Computed values

[DFT (r2SCAN)] ordered Ga0.2Al0.8N (space group R3m, no. 160): lattice thermal conductivity (κxx + κyy + κzz)/3 at 300 K = 137.9 W/m·K, κL (⊥ c, 300 K) = 175.2 W/m·K, average κL at 300 K (isotopically pure) = 143.2 W/m·K
[PBEsol+SOC] OsPdBi (space group F-43m, no. 216) (remark: without LO-TO splitting): maximum zone-center phonon frequency (no LO-TO splitting) = 178 cm^-1